Computed values

According to r2SCAN+rVV10, the (11-20) hexagonal ZrNiGe surface (space group P6_3mc, no. 186) (6.1 Å film) has an electron work function of 4.43 eV.

According to r2SCAN+rVV10, the (1 1 0) tetragonal CoCu3Al4 surface (space group P4/mmm, no. 123) (6.2 Å film) has a DOS within ~0.2 eV of EF of 0.255 states/eV per atom, a near-EF spin polarization of -5.47 % and a largest atomic spin magnetic moment of 1.232 μB.

According to rSCAN, triclinic GaAl5GeBN8 (space group P1, no. 1) (close pair) has a calculated largest Eg near the Fermi energy of 1.787 eV and a calculated E_LUMO − E_HOMO of 0.897 eV.

According to GW (G0W0 from PBE), a 2D slab of monoclinic SbSeCl (space group P2_1/m, no. 11) (2 layers) has a calculated bandgap of 1.95 eV.

According to HSE, the (1 1 0) tetragonal VPd2Au2 surface (space group I4/mmm, no. 139) (3.9 Å film) has a DOS within ~0.2 eV of EF of 0.519 states/eV per atom.

At the MS-B86bl level, the neutral carbon interstitial (C_i) in rhombohedral ZrNb2N3 (space group R32, no. 155) (48-atom cell, from the pure elements) (remark: doubtful: it includes the strain energy of another functional's geometry) shows a formation enthalpy of 4.68 eV.

According to revM11, VTaO4 (space group I41md) has a calculated largest Eg near the Fermi energy of 9.286 eV, a calculated E_LUMO − E_HOMO of 9.286 eV and a largest atomic spin magnetic moment of 1.885 μB.

According to HSE, an indium atom occupying a tin lattice site (InSn) in monoclinic IrSnSe (space group P2_1/c, no. 14) (1 in 12) (remark: doubtful: it includes the strain energy of another functional's geometry) has a ΔE_sub of 0.93 eV.

At the GGA-PBEsol level, a neutral Gd vacancy in KGdS2 (space group R-3m) (28-atom cell) shows an average nearest-neighbor outward relaxation at the defect site of 0.178 angstrom and a maximum atomic displacement in the host lattice of 0.195 angstrom.

According to AM05, a germanium atom occupying an arsenic lattice site (GeAs) (site 2 of 3) in monoclinic InAl5N3As3 (space group Cm, no. 8) (1 in 9) (remark: doubtful: it includes the strain energy of another functional's geometry) has a ΔE_sub of 1.45 eV.

At the r²SCAN level, tetragonal BaSrIn2Al2Te8 (space group P422, no. 89) shows an atomic volume of 37.0 Å3/atom.

At the HSE level, a sulfur atom occupying a bromine lattice site (SBr) in orthorhombic RbAgH2Br4 (space group I222, no. 23) (1 in 16) shows a calculated largest Eg near the Fermi energy of 2.854 eV, a calculated E_LUMO − E_HOMO of 1.031 eV, a net spin magnetic moment per cell of 1 μB and a largest atomic spin magnetic moment of 0.226 μB.